DFT results

Sr2NiCu (R3m) was studied in r2SCAN meta-GGA, where its ΔH_f equals -0.04 eV per atom.
In the lab, Ag2MnSnS4 (monoclinic) shows a band gap of 2.0 eV. Within PBE0-1/3, the silver manganese tin sulfide Ag2MnSnS4 (I-42m) is found to have a calculated max. energy gap near E_F of 2.613 eV, a calculated energy of the lowest unoccupied state relative to the highest occupied state of 2.613 eV and a largest single-site spin moment (m_max) of 4.500 μB.
Within r2SCAN meta-GGA, the neutral V_{Y} defect in MgYZn4 intermetallic (P6/mmm) (pure-element reservoirs, 36-atom supercell) is found to have an energy of formation of 3.49 eV.
The (110) surface of MoRu2Si (P4/mmm) (8.1 Å film) was studied in r2SCAN+SOC, where its WF equals 4.63 eV.
Zr2NbPd intermetallic (P4/mmm) was studied in r2SCAN meta-GGA, where its atomic volume equals 19.3 Å3/atom.
A neutral Ga-on-Sb antisite (next to 1 Ga and 3 In) in In3Ga3As4Sb2 (Pm) (24-atom cell, from the pure elements) was studied in MS-PBEl (remark: doubtful: it includes the strain energy of another functional's geometry), where its energy of formation equals 0.81 eV.
Within vdW-DF2, the Y_{Zr} defect in Zr2Pd9Cu intermetallic (P4/mmm) (1 in every 4 substituted) (remark: doubtful: it includes the strain energy of another functional's geometry) is found to have a ΔE_sub of -0.30 eV.
The (110) surface of V2Pt3 (I4/mmm) (7.6 Å film) was studied in MEAM (force field), where its surface formation energy equals 2.62 J/m2.
The Bi_{Si} defect (site 1 of 2) in orthorhombic FeSi2 (1 in every 16 substituted) was studied in BEEF-vdW (remark: doubtful: the moment doesn't fit the electron count, so bands are partly filled on this k-mesh), where its M_tot per cell equals 0.859 μB and its largest single-site spin moment (m_max) equals 0.293 μB.
RaPtCl6 (R-3m) was studied in mBEEF, where its atomic volume equals 28.1 Å3/atom.
Within HSE06 hybrid DFT, the neutral Si_{Ge} defect (site 1 of 2) in PdCo7Si2Ge2 (Pm) (pure-element reservoirs, 24-atom supercell) (remark: doubtful: it includes the strain energy of another functional's geometry) is found to have an energy of formation of -0.83 eV.
Within DFT (PBEsol), the Nb_{Ti} defect in Hf2TiSiC4 (P3m1) (1 in every 4 substituted) (remark: doubtful) is found to have a M_tot per cell of 0.216 μB and a largest single-site spin moment (m_max) of 0.007 μB.